Simulation summary

compound & system & theory & germanium–fluorine Wiberg bond order (WBO) & Ge–OH Wiberg bond index (min) & largest Ge–hydroxide Wiberg bond order \\
\hline
GeF(OH)2⁻ (aq) & trigonal pyramidal, singlet & ωB97M-V/SMD//B3LYP-D4 with no outer waters & 0.51 & 0.69 & 0.72 \\